Computed values

Q: What does r2SCAN give for CrVO4-type indium phosphate [Cmcm]?
A: The C11 is 264 GPa, the C12 is 68.5 GPa, the C13 is 87.5 GPa, the C22 is 129 GPa, the C23 is 48.8 GPa and the C33 is 165 GPa.